{"compound": "TaS2", "system": "sheet, two layers, parallel, S over a hollow", "method": "optB86b-vdW", "E_vac − EF [eV]": 6.10}
{"compound": "C", "system": "2D form", "method": "HSE03", "remark": "doubtful", "E_vac − EF [eV]": 4.29}